{"formula": "Rh5Sc6Ge (001)", "sg": "Immm, No. 71", "case": "20.5 Å film", "xc": "PET-MAD-S 1.6 (machine-learned potential)", "surface energy [J/m²]": 1.8}
{"formula": "corundum-type titanium(III) oxide", "sg": "R-3c, No. 167", "case": "scandium at the titanium position (Sc_Ti), 1 in 16", "xc": "GFN1-xTB (tight binding)", "density of states within about 0.4 eV of the Fermi level [states/eV per atom]": 1.839}
{"formula": "InAgSr3 (001)", "sg": "Cmcm, No. 63", "case": "8.5 Å film", "xc": "GAM", "density of states within about 0.2 eV of the Fermi level [states/eV per atom]": 0.974}
{"formula": "vacancy-ordered double perovskite Rb2TiCl6", "sg": "Fm-3m", "lab value": "formation enthalpy = -1767 kJ/mol", "xc": "LDA", "formation energy [eV per atom]": -2.1}
{"formula": "NiBa2F6", "sg": "P-3m1, No. 164", "xc": "SOGGA", "remark": "doubtful: it includes the strain energy of another functional's geometry", "formation energy [eV per atom]": -3.1}
{"formula": "Tl3ClBr2", "sg": "Immm, No. 71", "xc": "r2SCAN", "volume [Å³ per atom]": 36}
{"formula": "Cr3N2 (0001)", "sg": "R-3c, No. 167", "case": "9.4 Å film", "xc": "HSE06", "computed band gap [eV]": 0.0}
{"formula": "PdNa2Se2", "sg": "Cmc2_1, No. 36", "case": "chlorine at the selenium position (Cl_Se) (site 2 of 2), 8.33% Cl", "xc": "optB88-vdW", "net spin moment of the cell [μB]": 0.947, "largest spin moment on one atom [μB]": 0.194}
{"formula": "AsTeS2", "sg": "P1, No. 1", "case": "iodine at the sulfur position (I_S) (site 1 of 4), 6.25% I", "xc": "r2SCAN+D3(BJ)", "lattice constant a [Å]": 4.607, "lattice constant b [Å]": 5.850, "lattice constant c [Å]": 8.859, "mean distance from the doped site to its 2 nearest neighbours [Å]": 3.048, "change in volume per atom [%]": -0.523}
{"formula": "AgPt4Ca", "sg": "F-43m, No. 216", "xc": "SCAN", "density of states within about 0.4 eV of the Fermi level [states/eV per atom]": 0.512}
{"formula": "Mo2W3Nb3 (010)", "sg": "Immm, No. 71", "case": "9.0 Å film", "xc": "optB88-vdW", "work function [eV]": 4.2}
{"formula": "Sn3Ge3STe5", "sg": "P1", "case": "neutral Sn vacancy (next to 6 Te), 24-atom cell, from the pure elements", "xc": "LDA", "formation energy [eV]": 0.6}
{"formula": "InAuPd (11-20)", "sg": "R-3m, No. 166", "case": "6.6 Å film", "xc": "HSEsol+SOC", "computed band gap [eV]": 0.0}
{"formula": "sodium bifluoride (001)", "sg": "Pnnm, No. 58", "case": "8.6 Å film", "xc": "HSE06", "surface energy [J/m²]": 0.3}
{"formula": "CuPt3Ca2", "sg": "R-3m, No. 166", "case": "lithium at the copper position (Li_Cu), 1 in 4", "xc": "PBEsol", "substitution energy [eV]": -0.2}
{"formula": "CrTl2F6", "sg": "P-3m1, No. 164", "xc": "CHGNet 0.3.0 (machine-learned potential)", "elastic constant C11 [GPa]": 19.23, "elastic constant C12 [GPa]": 31.50, "elastic constant C13 [GPa]": 9.17, "elastic constant C33 [GPa]": 34.58, "elastic constant C44 [GPa]": -3.96}
{"formula": "Hg2U (11-20)", "sg": "P6/mmm, No. 191", "case": "5.1 Å film", "xc": "r2SCAN", "work function [eV]": 3.9}
{"formula": "uranium trisilicide", "sg": "Pm-3m, No. 221", "case": "yttrium at the uranium position (Y_U), 1 in 8", "xc": "PBEsol", "density of states within about 0.4 eV of the Fermi level [states/eV per atom]": 0.803}
{"formula": "CsKPdH4", "sg": "I-4m2", "case": "(100) surface, 9.1 Å film", "xc": "HSE06", "computed band gap [eV]": 3.7}
{"formula": "Al8CuPtRh2", "sg": "C222, No. 21", "case": "palladium at the copper position (Pd_Cu), 1 in 4", "xc": "r2SCAN", "lattice constant a [Å]": 5.327, "lattice constant b [Å]": 8.403, "lattice constant c [Å]": 8.357, "mean distance from the doped site to its 10 nearest neighbours [Å]": 2.621, "change in volume per atom [%]": 0.624}
{"formula": "MgNi2H3", "sg": "Cmce", "case": "(110) surface, 6.0 Å film", "xc": "r2SCAN", "work function [eV]": 4.0}
{"formula": "Al3Fe2Si", "sg": "Fd-3m, No. 227", "case": "copper at the aluminum position (Cu_Al), 1 in 12", "xc": "r2SCAN+rVV10", "substitution energy [eV]": 0.6}
{"formula": "Cs3Rb2AuBi2", "sg": "R-3m", "xc": "HSE06", "bulk modulus [GPa]": 13}
{"formula": "SnGe7", "sg": "Pm, No. 6", "case": "neutral germanium vacancy (V_Ge) (site 11 of 14), 32-atom cell", "xc": "HSE06", "density of states within about 0.4 eV of the Fermi level [states/eV per atom]": 0.131}
{"formula": "AlRbPH (11-20)", "sg": "P6_3mc, No. 186", "case": "5.9 Å film", "xc": "r2SCAN", "computed smallest direct gap [eV]": 1.356}
{"formula": "Y2NiGe", "sg": "P21/m", "xc": "PET-OMat-S (machine-learned potential)", "formation energy [eV per atom]": -0.7}
{"formula": "Hf3Mn2Pd", "sg": "P4/mmm", "case": "(110) surface, 9.0 Å film", "xc": "HSE06", "remark": "doubtful: the cells may differ in a second way, such as a distortion that only some of them made, so their differences needn't come from the stated change", "magnetic moment [μB per atom]": 0.9}
{"formula": "MgZrIrCo", "sg": "F-43m", "case": "Ni substituting for Co, 1 in 8", "xc": "PBEsol", "remark": "doubtful", "net spin moment of the cell [μB]": 0.159}
{"formula": "Ga2Au4Y3 (010)", "sg": "C2/m, No. 12", "case": "6.8 Å film", "xc": "HSE06", "computed band gap [eV]": 0.0}
{"formula": "BiSnSbTe4", "case": "freestanding sheet", "xc": "LDA", "ionization energy [eV]": 5.2}
{"formula": "CoTi4 (100)", "sg": "I4/m, No. 87", "case": "10.5 Å film", "xc": "PBEsol", "computed band gap [eV]": 0.0}
{"formula": "ScGeBiTe4", "sg": "R3m", "case": "sheet, 1 layer", "xc": "rev-vdW-DF2", "formation energy [eV per atom]": -0.5}